Simulation summary

- V<sub>3</sub>B<sub>2</sub> (1 1 0) (P4/mbm): r2SCAN meta-GGA surface energy γ 4.08 J m-2
- NaRhGeO<sub>4</sub> (P2<sub>1</sub>/m), temperature: 300: r2SCAN meta-GGA c-axis κ<sub>lat</sub> at 300 K from first-principles Boltzmann transport (r²SCAN) 3.65 W/(m·K)
- Ni2MnO4 (Cmmm): r2SCAN+U bulk elastic modulus 155 GPa
- BaOsIrB<sub>2</sub> (Cccm): r2SCAN meta-GGA calculated VBM–CBM gap 0.00 eV
- Ag2AuGe2Si3P6 (Cm): Boltzmann equation in r2SCAN fractional contribution of intermode tunnelling to κ<sub>ph</sub> at T = 300 K from the phonon Boltzmann equation in r2SCAN 32.27 %, highest-to-lowest directional ratio of lattice thermal conductivity κ<sub>l</sub> at 300 K obtained by solving the BTE with r2SCAN force constants 1.26, smallest eigenvalue of the κ<sub>L</sub> tensor at 300 K (r2SCAN-BTE) 0.65 W/(m·K), mean phonon Γ/ω at 300 K (r2SCAN BTE) 4.54 %, isotropic average of the lattice thermal conductivity tensor at 300 K (Boltzmann transport, r2SCAN meta-GGA) 0.72 W/(m·K)
- Ta<sub>2</sub>Mo<sub>4</sub>C<sub>3</sub>N<sub>3</sub> (Cm): r2SCAN meta-GGA volume per atom 10.4 Å^3/atom
- Ta<sub>2</sub>O<sub>3</sub>Br<sub>3</sub> (Amm2), gap: G0W0, wavelength: 589, thickness: 500: r2SCAN with independent particles and G0W0's gap, at long wavelengths n(0) (IPA) 1.88, static birefringence Δn (IPA) 0.145
- Ba<sub>2</sub>Pb<sub>2</sub>ZrO<sub>6</sub> (R-3): r2SCAN meta-GGA bulk elastic modulus 22 GPa
- La<sub>2</sub>GaN<sub>3</sub> (C2/c): r2SCAN meta-GGA formation energy from the elements -1.26 eV/atom
- AcC<sub>2</sub> (I4/mmm): r2SCAN meta-GGA volume per atom 19.0 Å^3/atom
- Ga<sub>3</sub>Te<sub>2</sub>Se (Cmcm): r2SCAN+rVV10 formation energy from the elements -0.49 eV/atom
- FeSb(P<sub>2</sub>O<sub>7</sub>)<sub>2</sub> (Pna2<sub>1</sub>): harmonic phonons (r2SCAN+U, with PBEsol+U's Born charges) 1D u<sub>rms</sub>(Fe) at 298 K (r2SCAN+U) 0.075 angstrom, centroid of the Fe partial vibrational DOS (r2SCAN+U) 239 cm^-1
- ZnBeSi<sub>2</sub>N<sub>4</sub> (I-4): r2SCAN meta-GGA calculated lowest direct bandgap 4.24 eV
- nickel dioxide (NiO<sub>2</sub>) (Pnnm): r2SCAN+U calculated lowest direct bandgap 3.03 eV
- Pa3C (Immm): r2SCAN, with independent particles 248 nm k value of the film 2.74, real part of the film's complex refractive index at 248 nm 1.61
- CaMg<sub>8</sub>Ag<sub>4</sub> (0 0 1) (I4/mmm): r2SCAN meta-GGA surface energy γ 0.90 J m-2
- ReAlSi (I4mm), temperature: 300: Boltzmann equation in PET-MAD, on a structure that the potential relaxed and DFT didn't ratio of coherences' conductivity κ<sub>C</sub> to total lattice thermal conductivity at 300 K (Boltzmann equation, machine-learned force field) 0.36 %, 4ph share of the total scattering rate of heat-carrying phonons at 300 K (phonon BTE with an ML potential) 2.5 %, cutoff MFP giving half of the total lattice thermal conductivity at 300 K by the BTE with a machine-learned force field 56.4 nm, lattice thermal conductivity κ<sub>a</sub> at 300 K (Boltzmann transport, ML potential) 22.41 W/(m·K), κ<sub>L</sub> along b at 300 K (BTE, MLIP) 22.41 W/(m·K), κ<sub>L</sub> along c at 300 K (MLIP-BTE) 21.05 W/(m·K)
- Ag<sub>3</sub>TaTe<sub>4</sub> (P-43m), temperature: 600, bands: hse06, carriers: electrons, doping: 19: AMSET without the carriers' screening of phonons (r2SCAN's bands fitted to HSE06's, with spin-orbit coupling) electron mobility at 600 K (AMSET) 13 cm2/V·s, μ<sub>e</sub> (AMSET, 600 K, second-best axis) 13 cm2/V·s, POP share of the total electron scattering rate at 600 K (pure crystal) 75 %, polar optical phonon scattering rate of electrons in the pure crystal at 600 K 67.0 per ps, μ<sub>n</sub> from AMSET at 600 K and 10¹⁹ electrons/cm³ 9 cm2/V·s, n-type electrical conductivity from AMSET at a carrier density of 10¹⁹ cm⁻³ and T = 600 K 14 S/cm
- Li<sub>2</sub>Sr<sub>2</sub>Ca<sub>2</sub>Ge<sub>2</sub>Te<sub>4</sub>Se<sub>3</sub> (R-3m): a learned potential, harmonic, on a structure that the potential relaxed and DFT didn't lowest Γ-point optical phonon frequency from a machine-learned potential (negative if imaginary) 28 cm^-1, MLIP highest zone-center phonon frequency without the non-analytical correction 330 cm^-1, lowest vibrational wavenumber among modes that double the unit cell (machine-learned force field, negative when imaginary) 15 cm^-1, largest imaginary phonon frequency from a machine-learning potential (given as negative, 0 if none) 0 cm^-1, maximum phonon frequency (machine-learning potential) 358 cm^-1, first moment of the normalised phonon DOS from a machine-learned potential 138 cm^-1
- BaWO<sub>3</sub> (Pm-3m): r2SCAN+rVV10 modulus of rigidity 98 GPa, modulus of elasticity 253 GPa
- orthorhombic silicon disulfide: r2SCAN+rVV10 phonon thermal conductivity κ<sub>ph</sub> in the direction where it is highest, from the Boltzmann equation with r2SCAN at 300 K 35.25 W/(m·K)
- ordered CdAs<sub>1.5</sub>P<sub>0.5</sub> (C2): r2SCAN+rVV10 volume per atom 24.1 Å^3/atom
- CaSnO3 (Pnma), wavelength: 193, thickness: 2000, diameter: 80, bias: 5, gap: HSE06, bands: semilocal: AMSET (on r2SCAN's bands) electron mobility in the photodiode 70.4 cm2/V·s, hole mobility in the photodiode 3.4 cm2/V·s
- hexavanadium tridecaoxide (V<sub>6</sub>O<sub>13</sub>) (C2/m): r2SCAN+U ρ 3.92 g/cm³, formation energy with respect to competing phases -3 meV/atom, DOS(E<sub>F</sub>) 0.10 per eV per atom; vs expt.: density = 3.91 g/cm³
- Ag<sub>3</sub>AuGa<sub>4</sub>Te<sub>8</sub> (Pc): Boltzmann equation in r2SCAN+rVV10 fractional contribution of intermode tunnelling to κ<sub>ph</sub> at T = 300 K from the phonon Boltzmann equation in r2SCAN 37.28 %, highest-to-lowest directional ratio of lattice thermal conductivity κ<sub>l</sub> at 300 K obtained by solving the BTE with r2SCAN force constants 1.23, smallest eigenvalue of the κ<sub>L</sub> tensor at 300 K (r2SCAN-BTE) 0.36 W/(m·K), mean phonon Γ/ω at 300 K (r2SCAN BTE) 6.18 %, direction-averaged lattice thermal conductivity κ<sub>L</sub> at 300 K from dispersion-corrected r2SCAN 0.40 W/(m·K)
- PaSn<sub>4</sub> (I4/m): PBEsol with the coupling to phonons electronic heat capacity coefficient γ<sub>el</sub> 16.51 mJ/(mol K²)
- Cu2MgTiSe4 (P-42m), temperature: 300: Boltzmann equation in PET-MAD, on a structure that the potential relaxed and DFT didn't mean lattice thermal conductivity κ<sub>L</sub> at 300 K (BTE, machine learning potential) 5.36 W/(m·K), largest eigenvalue of the κ<sub>l</sub> tensor at 300 K (MLIP + BTE) 5.52 W/(m·K), κ<sub>L</sub> along the lowest-κ direction at 300 K (MLIP, BTE) 5.03 W/(m·K), highest-to-lowest directional ratio of lattice thermal conductivity κ<sub>l</sub> at 300 K obtained by solving the BTE with a machine learning potential (MLP) 1.10, directionally averaged lattice thermal conductivity κ<sub>L</sub> of the isotopically pure crystal at 300 K from the phonon BTE with an ML potential 5.46 W/(m·K), mean frequency-normalised phonon linewidth at 300 K from MLIP-based Boltzmann transport 1.78 %
- hexagonal lithium peroxide, temperature: 300, grain: 20: r2SCAN meta-GGA phonon thermal conductivity κ<sub>ph</sub> in the direction where it is highest, from the Boltzmann equation with r2SCAN at 300 K 7.34 W/(m·K), isotope-pure κ<sub>ph</sub> at T = 300 K, averaged over directions (BTE, r2SCAN) 6.86 W/(m·K), four-phonon scattering fraction for heat-carrying modes at 300 K from the Boltzmann transport equation with r2SCAN 18.2 %, mean free path above which phonons carry half of the heat at 300 K (Boltzmann transport, r²SCAN) 6.2 nm, κ<sub>L</sub> along a at 300 K (BTE, r2SCAN) 7.34 W/(m·K), κ<sub>L</sub> along b at 300 K (r2SCAN, phonon BTE) 7.34 W/(m·K)
- AgCuMgGeTe<sub>4</sub> (I-4): r2SCAN meta-GGA formation energy from the elements -0.34 eV/atom
- CaLaAgSeS<sub>2</sub> (Pnma): r2SCAN meta-GGA ρ 5.07 g/cm³, formation energy with respect to competing phases 50 meV/atom, cohesive energy (E<sub>coh</sub>) 4.72 eV/atom
- Ca<sub>2</sub>Ru<sub>2</sub>O<sub>7</sub> (P2<sub>1</sub>): r2SCAN meta-GGA (remark: without LO-TO splitting) highest-frequency Γ mode without LO–TO splitting 820 cm^-1
- Re4Al7Ge (P4mm): r2SCAN meta-GGA net spin moment 0.19 μ_B/atom